Cu₄In₃Sn₃ (space group P3m1)
functional: r2SCAN
theoretical band gap: 0.0 eV

Ti₈Ni (space group I4/mmm)
functional: SOGGA
density of states within about 0.2 eV of the Fermi level: 1.835 states/eV per atom